gaseous SiH2BrN(CH3)2 by ωB97X-D3(BJ) -> dipole moment 2.33 D
gaseous WO(OH)Cl2F by ωB97X-D3(BJ) -> dipole moment 2.97 D
gaseous AgC6H14PSSe, the monomer of Ag4(C6H14PSSe)4 (C6H14PSSe has SMILES CC(C)P(=S)([Se-])C(C)C), from the crystal with space group P21/c, 4 formula units per primitive cell, an ordered model of a disordered crystal by rev-vdW-DF2 -> dipole moment 1.27 D
gaseous RhH(C2H4)2(acac)I, acac: acetylacetonate by ωB97X-D3(BJ) (remark: a species has a lower, rearranged form) -> dipole moment 6.00 D
gaseous Mo(CH3CH(CH3)O)(N(CH3)2)3 by ωB97X-D3(BJ) -> dipole moment 1.12 D
gaseous IrHCp(OH) by ωB97X-D3(BJ) -> dipole moment 3.15 D
gaseous C12H28GeN2S2Te (SMILES CN(C)CC(C)(C)[S][Ge]1([Te-])[S]C(C)(C)C[N+]1(C)C), from the crystal, s.g. P21/c, 4 f.u./primitive cell by rev-vdW-DF2 -> dipole moment 3.97 D, mean Ge-Te bond length 2.486 Å, mean Ge-S bond length 2.276 Å, mean Ge-N bond length 2.327 Å
gaseous HfH3F by ωB97X-D3(BJ) -> dipole moment 0.53 D